Simulation summary

When an O vacancy near the interface of amorphous HfO2 on amorphous InGa3Zn2O8 (5.0 Å into the amorphous InGa3Zn2O8 from interface 2, at a site bonded to 2 Ga + 1 In) is calculated with r²SCAN (remark: one site in one model; a nearby site is lower; a lower state of another sort isn't counted; includes a wider rearrangement of the stack; not converged with the cell's size; a lower structure may be missing; the same calculation in HSE06 missed its lab check), the Hubbard U of the defect level, U_eff, with q = +1 as the middle charge state is -1.93 eV.
We ran r2SCAN+rVV10 on Ag5/Al(111) (without surface reaction) (remark: this method missed its lab check) and found that its energy of the heaped or upright form less the flat-lying form is 0.46 eV.
When an O atom (bonded to 2 In and 1 Ga; 3.29 Å from the defect) at interstitial H (charge -1; as a hydroxyl; nearest metals In at 2.6 Å, In at 2.7 Å, Ga at 2.9 Å, Ga at 3.0 Å and Ga at 3.2 Å) in amorphous In-Ga-O with In:Ga = 1:2 is calculated with HSE06 on r2SCAN geometries (remark: such values missed their lab check; a learned potential made the glass; metals trap two of the electrons, and in HSE06 such forms are almost never as stable as charge +1; includes a lasting rearrangement of the glass), the ¹⁷O C_Q is 6.18 MHz.
We ran rev-vdW-DF2 on surface-bound WOCl2 on silicon-terminated tetragonal WSi2(112) (remark: this method missed its lab check; some starts fell apart, so it may be short-lived) and found that its adsorption energy E_ads (negative = bound) is -4.10 eV and its formation energy (reference phases: W(s), HCl(g), H2O(g), H2(g)) is -2.57 eV.
When a Si atom (bonded to 1 O at 1.67 Å, 1 H at 1.73 Å, 1 N at 1.75 Å and 2 Si at 2.36 to 2.41 Å; bonded to the added H; 0.8 Å into the Si from the interface) at interstitial H (charge -1; 1.9 Å into the Si from the interface) in a stack of Si4O5N2-covered Si(001) is calculated with HSE06 ΔSCF (remark: atoms' shifts narrowly missed their lab check; one small model of the interface; the frozen core made Si's shifts 12% too large in test molecules), the Si 2p binding energy shift with respect to the average in the interior of defect-free silicon is 0.57 eV.
When a neutral Sb atom on Ge's site in (2×1) phase of Cl-covered Ge(001) (in-plane supercell area 1.28 nm²) is calculated with r2SCAN+rVV10, the mean Sb-host bond distance (Sb in the 6th atomic layer) is 2.63 Å, the mean length of the Sb atom's bonds to the host (in the ninth atomic layer) is 2.62 Å and the mean length of the Sb atom's bonds to the host (in the top atomic layer, without that site's Cl) is 2.68 Å.
When a 5-layer stack of GaS in AbbA BccB AbbA BccB AbbA stacking (sites lettered from the bottom, anions in capitals) is calculated with rev-vdW-DF2 (remark: not checked against measurements), the atom-averaged electrostatic potential of layer 2 minus that of layer 1 (counting from the bottom) is -9.6 mV, the atom-averaged electrostatic potential of layer 3 minus that of layer 2 (counting from the bottom) is 16.1 mV, the atom-averaged electrostatic potential of layer 4 minus that of layer 3 (counting from the bottom) is -16.1 mV and the atom-averaged electrostatic potential of layer 5 minus that of layer 4 (counting from the bottom) is 9.6 mV.
We ran r2SCAN ΔSCF on HSE06 geometries on a Hf atom (bonded to 7 O at 2.04 to 2.25 Å; 6.1 Å into the amorphous HfO2 from the interface) in a stack of a-HfO2 on a-SiO2 (remark: atoms' shifts narrowly missed their lab check; one small model of the interface; the frozen core made Hf's shifts 21% too large in test molecules) and found that its ΔEB(Hf 4f) referenced to the average line position inside the a-HfO2 layer is -0.03 eV.
When the breakup of the free diatomic anion CoH⁻ into Co⁻ and a neutral hydrogen atom is calculated with ωB97M-V//ωB97X-D3(BJ) (remark: not checked against measurements; the double hybrid and the other functionals disagree; a ground state's spin is unsure), the dissociation energy at 0 K is 2.33 eV.
When the surface reaction CH3NHC_ads → CH3NC_ads + H_ads on single-crystal Co(0001) is calculated with rev-vdW-DF2 (remark: not checked against measurements), the reaction energy at infinite separation of the adsorbed species is 0.12 eV.
We ran scalar-relativistic r2SCAN on a pair of neutral Ca and Cd atoms in vacuum (head-on approach along the lowest potential curve found, at the stated c.m. energy) (remark: not checked against measurements) and found that its distance of closest approach at 1 eV is 2.536 Å, its distance of closest approach at 3 eV is 2.140 Å, its distance of closest approach at 10 eV is 1.738 Å, its distance of closest approach at 30 eV is 1.403 Å, its distance of closest approach at 100 eV is 1.082 Å and its distance of closest approach at 300 eV is 0.825 Å.
We ran optB88-vdW//rev-vdW-DF2 on the reaction 5 Al(C2H5)3(g) + TiI4(g) → TiAl(s) + 4 Al(C2H5)2I(g) + 7 C2H2(g) + 21/2 H2(g) (remark: this method missed its lab check, putting depositions too far uphill) and found that its reaction energy (electronic) is 20.40 eV, its free energy of reaction, ΔGr, at 200 °C and a partial pressure of 1 bar for each gas is 8.16 eV, its free energy of reaction, ΔGr, at 300 °C and a partial pressure of 1 bar for each gas is 6.14 eV and its free energy of reaction, ΔGr, at 400 °C and a partial pressure of 1 bar for each gas is 4.09 eV.
We ran scalar-relativistic r2SCAN on a pair of neutral Pd and I atoms in vacuum (minimum-energy electronic state among those found) and found that its excitation energy from the lowest to the next electron configuration found at 1.3 Å is 0.22 eV, its excitation energy from the lowest to the next electron configuration found at 1.4 Å is 0.43 eV, its excitation energy from the lowest to the next electron configuration found at 1.5 Å is 0.76 eV, its excitation energy from the lowest to the next electron configuration found at 1.6 Å is 0.87 eV, its excitation energy from the lowest to the next electron configuration found at 1.8 Å is 0.70 eV and its excitation energy from the lowest to the next electron configuration found at 2 Å is 0.40 eV.
We ran r²SCAN on monoclinic β-Ga2O3 (C2/m) with 2.5% of the Ga atoms replaced by Ce (9.5×10²⁰ cm⁻³) (periodic array of neutral dopants, site beside 6 O, at the undoped r2SCAN lattice) (remark: not checked against measurements) and found that its average relative change in lattice parameter for an unconstrained cell is 0.580 %, its lattice strain along a if the cell were freed is 0.636 %, its lattice strain along b if the cell were freed is 0.733 %, its lattice strain normal to a and b if the cell were freed is 0.371 %, its fractional lattice constant change divided by dopant number density is 6.09 Å3 and its calculated band gap change due to dopant-induced lattice strain alone is -0.138 eV.
We ran harmonic transition-state theory on RPBE//rev-vdW-DF2 on CH3CHC(C)O* + O* → CH2CHC(C)O* + OH* on Ru(10-15) and found that its log10 of the forward rate constant in site⁻¹ s⁻¹ at 200 °C and unit coverages is -6.7, its log10 of the forward rate constant in site⁻¹ s⁻¹ at 300 °C and unit coverages is -3.3, its log10 of the forward rate constant in site⁻¹ s⁻¹ at 400 °C and unit coverages is -1.0 and its log10 of the reverse reaction rate per site in s⁻¹ at unit coverages and 300 °C is -1.2.
When inward diffusion of O at the Si-terminated IrSi(011) surface (axes b < a < c, 1.3 O atoms/nm², from its most stable site up to 2.15 Å deep to that 2.15 to 4.3 Å deep) is calculated with rev-vdW-DF2 (remark: not checked against measurements), the overall barrier height excluding zero-point energy is 0.76 eV, the ΔE_ZPE (transition state minus initial state) is -0.04 eV and the frequency factor at 300 °C is 7.6e+12 s⁻¹.
We ran HSE06+D3(BJ)//r2SCAN+rVV10 on a supported W_6 cluster on a single layer of WS2 (lowest-lying isomer found, unreacted with the support) (remark: the same calculation in r2SCAN+rVV10 missed its lab check) and found that its binding energy per atom relative to isolated adatoms (positive = bound) is 3.37 eV and its mean adsorption energy per atom relative to free atoms (positive = exothermic) is 4.94 eV.
We ran r2SCAN+rVV10 on a C atom (in CH3Al; bonded to 3 H and Al) of reacted AlMe3 (split into CH3Al (on Co and Si) and 2 × CH3 (on Si)) on bare CoSi2(111), ending in a Si-Co-Si trilayer (coverage 0.91 per nm²) (remark: other products may be lower) and found that its bond length d(C-H) is 1.09 Å, its bond length d(C-Al) is 1.96 Å and its vertical distance above the highest heavy atom of the adsorbate-free surface is 3.2 Å.
When one impact of a neutral 8 eV He atom on uncovered W(100) substrate (incident along the normal, on a line that passes 0.55 Å from W at the top and 1.49 Å from W 1.5 Å below the top, slab at 0 K, at the moment of the greatest force on the projectile) is calculated with r²SCAN (remark: not checked against measurements; one trajectory, not a mean), the potential energy relative to the slab at rest and the projectile at infinity is 6.84 eV.
We ran HSE on substitutional selenium on the carbon site in zinc-blende carborundum (most favourable atomic arrangement for each defect charge) (remark: not checked against measurements) and found that its E_f(strained) − E_f(unstrained) for q = +2 at EF = E_VBM, hydrostatic ΔV/V0 = -1.5% is 291 meV, its E_f(strained) − E_f(unstrained) for q = +2 at EF = E_VBM, hydrostatic ΔV/V0 = +1.5% is -284 meV, its change in defect formation energy at -2% biaxial strain in the (001) plane for charge state +2, with the Fermi level at the VBM is 686 meV, its change in defect formation energy at +2% biaxial strain in the (001) plane for charge state +2, with the Fermi level at the VBM is -204 meV, its strain-induced shift in formation energy for charge state q = +2 with EF at the valence band maximum, uniaxial stress along [110], ε = -1% is 274 meV and its strain-induced shift in formation energy for charge state q = +2 with EF at the valence band maximum, uniaxial stress along [110], ε = +1% is -54 meV.
When the gas-phase dissociation HiPr-fmd → (CH3)2CHNHCHNC(CH3)2 + H (parent molecule: N,N'-diisopropylformamidine) is calculated with r2SCAN-D4//ωB97X-D3(BJ) (remark: not checked against measurements), the bond cleavage energy at 0 K is 3.30 eV.
When the reaction HCl* → Cl* + H* on Mo(110) precovered with 10.7 O per nm² (1.12 nm² cell) is calculated with r2SCAN+rVV10//rev-vdW-DF2 (remark: the same calculation in rev-vdW-DF2 missed its lab check on clean surfaces' barriers; an adsorbed state may be short-lived; the layer has a lower arrangement that the search missed; the saddle is mainly another motion than the bond's breaking), the activation energy from the adsorbed reactant is 0.34 eV.
When the reaction [RuCl2(CO)3]2(g) + 5/3 Si3H8(g) → Ru2Si3(s) + 2 SiCl2(g) + 6 CO(g) + 20/3 H2(g) is calculated with optB88-vdW//rev-vdW-DF2 (remark: this method missed its lab check, putting depositions too far uphill), the reaction energy (electronic) is 2.59 eV, the free energy of reaction, ΔGr, at 200 °C and a partial pressure of 1 bar for each gas is -5.49 eV, the free energy of reaction, ΔGr, at 300 °C and a partial pressure of 1 bar for each gas is -7.01 eV and the free energy of reaction, ΔGr, at 400 °C and a partial pressure of 1 bar for each gas is -8.52 eV.
When wurtzite AlN with 12.5% Sr and 12.5% Si on the cation sublattice (zero stress, single Al36Sr6Si6N48 SQS, monodomain state) is calculated with LDA (remark: not checked against measurements), the piezoelectric stress coefficient e33 is 1.23 C m⁻², the piezoelectric stress coefficient e31 is -0.47 C m⁻², the piezoelectric stress coefficient e15 is -0.42 C m⁻² and the e31,f piezoelectric coefficient of a substrate-clamped film is -0.88 C m⁻².
When a substitutional tin atom in cubic diamond (carbon) (charge state q = 0) is calculated with PBEsol (partly with r2SCAN force constants) + T-matrix and Boltzmann transport (remark: the same calculation in r2SCAN missed its lab check; from a small supercell, whose images affect the defect strongly), the 300 K lattice thermal conductivity at a defect density of 1E17 cm-3 is 2280 W m-1 K-1, the phononic thermal conductivity at 300 K with 1 × 10¹⁸ defects per cubic centimeter is 2110 W m-1 K-1, the phonon contribution to the thermal conductivity at 300 K with 1 × 10¹⁹ defects per cm³ is 1430 W m-1 K-1 and the κph (T = 300 K, N_def = 1 × 10²⁰ cm⁻³) is 466 W m-1 K-1.
We ran HSE on chromium at an interstitial site in c-elemental silicon (charge +1, spin 5/2, about Td symmetry, nucleus: Cr with 10 Si at 2.47 to 2.76 Å, part of the defect and with the most spin) and found that its atomic spin population (Voronoi partitioning) is 3.964 electrons, its s-projected spin magnetization within the atom's PAW sphere is 0.032 electrons, its integrated p spin density inside the atomic PAW sphere is 0.038 electrons and its d-projected spin magnetization within the atom's PAW sphere is 3.717 electrons.
When the gas-phase dissociative ionization e⁻ + MoCpCl2 → MoCl2 + Cp⁺ + 2 e⁻ is calculated with ωB97M-V//ωB97X-D3(BJ) (remark: not checked against measurements), the 0 K thermochemical threshold energy is 12.11 eV.
When the gas-phase reaction Hf(CH3O)3Cp + SiH(NH2)3 → HfH(CH3O)3 + Si(NH2)3(cyclo[CHCHCHCHCH]) (second reactant: a molecular model of a hydride on nitride; surface modeled: silicon nitride) is calculated with PW6B95-D3(BJ)//ωB97X-D3(BJ) (remark: not checked against measurements), the enthalpy of reaction at 298 K is 150.9 kJ mol⁻¹.
When copper diffusing by the vacancy mechanism in hexagonal vanadium mononitride (P-6m2, no. 187) (substituting for N, as a complex with a vacant N site) is calculated with optB86b-vdW on r2SCAN geometries (remark: not checked against measurements; an upper bound; activation energies built on it missed their lab check), the activation energy for migration within the (001) plane is 2.63 eV, the upper-bound activation energy for migration in three dimensions is 4.18 eV and the E_saddle,max (solute hops) − E_min (solute–vacancy pair) is 0.12 eV.
We ran r2SCAN-D4/SMD//B3LYP-D4 with 12 explicit outer waters on the aqueous complexation reaction [Au(H2O)4]³⁺ + SO4²⁻ = [Au(SO4)(H2O)3]⁺ + H2O (ligand, in any protonation state: sulfate) (remark: the same calculation in ωB97M-V/SMD missed its lab check; the method's mean absolute error on like measurements is 1.9 log units) and found that its binding constant expressed as log10 K at 25 °C is 9.7.
We ran scalar-relativistic PBE0 on an isolated pair of neutral F and Co atoms (lowest electronic state found, relative to the separate atoms) (remark: not checked against measurements) and found that its interaction potential at an internuclear distance of 0.125 Å is 11664.6 eV, its interaction potential at an internuclear distance of 0.15 Å is 8419.2 eV, its interaction potential at an internuclear distance of 0.2 Å is 4771.0 eV, its interaction potential at an internuclear distance of 0.25 Å is 2963.9 eV, its interaction potential at an internuclear distance of 0.3 Å is 1981.6 eV and its interaction potential at an internuclear distance of 0.35 Å is 1383.7 eV.
When the reaction OH(surface) + HCl(g) → Cl(surface) + H2O(g) on structurally rearranged OH-functionalized amorphous SiO2 surface following OH-to-Cl ligand exchange at 0.7 nm⁻² (1.45 nm² slab cell) is calculated with rev-vdW-DF2//r2SCAN+rVV10 (remark: not checked against measurements; one patch of a glass that a learned potential made), the integral reaction energy at this coverage, averaged from zero coverage is 0.18 eV.